Calculated properties

mBEEF run on ZrV2Ru3 (P4/mmm) finished: DOS within ~0.2 eV of E_F = 0.834 states/eV per atom
rev-vdW-DF2 run on Hf2TaS4Se2 (P-1), Cl substituting for Se, 1 in 8 (remark: doubtful: it includes the strain energy of another functional's geometry) finished: ΔE_sub = -1.05 eV
HISS run on SbP (R3m), 2D sheet, 1 layer (remark: doubtful) finished: IP = 5.95 eV
r²SCAN run on Ni3N (P6_322), Cu_Ni, 1 in 18 finished: DOS within ~0.4 eV of E_F = 0.578 states/eV per atom
rVV10 run on LiScI4 (C2/m), Te_I (next to 1 Li and 2 Sc), 1 in 24 finished: ΔE_sub = 2.03 eV
rev-vdW-DF2 run on Mo5S7SeTe2 (Cm) finished: hole eff. mass (directional harmonic avg.) = 0.956 m₀
GGA-PBEsol run on chalcopyrite MgSiP2, Re_Mg, 1 in 16 finished: total spin magnetic moment of the cell = 1 μ_B, maximum local spin moment = 0.293 μ_B
GGA-PBEsol run on Hf3ZrRh2(110) surface (P4/mmm), 4.6 Å film finished: workfunction = 3.97 eV
HSE run on RuZnSn4 (I4/mcm), neutral V_Sn, 24-atom cell, from the pure elements (remark: doubtful: it includes the strain energy of another functional's geometry) finished: formation enthalpy = 0.95 eV
MACE-MPA-0 (machine-learned potential) run on Pt2NiCu3(001) surface (I4_1/amd), 22.0 Å film finished: γ_surf = 1.50 J m⁻²
HSE03 run on MgTiPtPd (F-43m) finished: DOS within ~0.4 eV of E_F = 0.606 states/eV per atom
r2SCAN+D3(BJ)-ATM run on AgCu5Zn4 (P4/mmm), Au_Ag, 1 in 4 (remark: doubtful) finished: DOS within ~0.4 eV of E_F = 0.224 states/eV per atom
GGA-PBEsol run on AgBC4N4 (P-43m), Al substituting for C, 1 in 16 finished: computed largest energy gap near the Fermi level = 1.589 eV, computed energy gap between occupied and unoccupied states = 0.857 eV
r2SCAN+rVV10 run on fluorite-type AuIn2, Ni_In, 1 in 16 finished: DOS within ~0.4 eV of E_F = 0.404 states/eV per atom
HSE run on LiLa2SbO6 (P2_1/c) finished: computed bandgap energy = 6.07 eV
HSE run on NaMg2AlSe4 (I-42m), (100) surface, 9.4 Å film finished: IP = 6.20 eV
DFT-LDA run on NiAgBi2 (P-3m1) (remark: without LO-TO splitting) finished: top zone-centre optical mode = 184 cm⁻¹
HSE run on Cu3AsS4 (P-43m), copper-site vanadium, 1 in 12 finished: DOS within ~0.4 eV of E_F = 0.171 states/eV per atom
HISS run on Tl4InI5, (010)-cut slab, about 10 Å thick, with Au for the outermost In finished: computed bandgap energy = 2.20 eV
vdW-DF3-opt1 run on Nb2Mn3Pt (R-3m), Pd_Pt, 1 in 4 finished: DOS within ~0.4 eV of E_F = 1.114 states/eV per atom
TPSS run on BeCdPb2As4 (I-42m) finished: cell volume per atom = 27.1 Å^3/atom
HSE run on CrRh2Te4 (C2/m), (001) surface, 5.9 Å film finished: magnetic moment per atom = 0.37 μ_B/atom
HSE run on AuSn3Sb2 (I4/mmm) finished: DOS within ~0.4 eV of E_F = 0.391 states/eV per atom
DFT-LDA run on CoCrP2 (P21/m), (010) surface, 7.7 Å film (remark: doubtful) finished: workfunction = 4.80 eV
GGA-PBEsol run on PdCuSn(001) surface (I4/mmm), 13.5 Å film finished: γ_surf = 0.88 J m⁻²
DFT-LDA run on SrSiAs2(110) surface (I-42d), 12.6 Å film finished: E_vac − E_CBM = 3.30 eV
HISS run on KCuH2 (C2/m), (110) surface, 4.2 Å film finished: IP = 4.42 eV
r²SCAN run on ScTiIr (P31m), W_Ti, 1 in 9 finished: ΔE_sub = 1.12 eV
r²SCAN run on Na6FeS4 (P6_3mc), Bi_Fe, 1 in 4 finished: total spin magnetic moment of the cell = 11 μ_B, maximum local spin moment = 3.239 μ_B
HSE run on BaRhGe3(100) surface (I4mm), 6.8 Å film finished: DOS within ~0.2 eV of E_F = 0.377 states/eV per atom
AM05 run on Ag3Cu2 (R-3m), neutral V_Ag (next to 9 Ag and 3 Cu), 35-atom cell finished: DOS within ~0.4 eV of E_F = 0.287 states/eV per atom
HSE run on Ga3AlPSb3, (11-20)-cut slab, about 8 Å thick (on the ordered crystal's own axes), with As for the outermost Sb finished: computed bandgap energy = 1.73 eV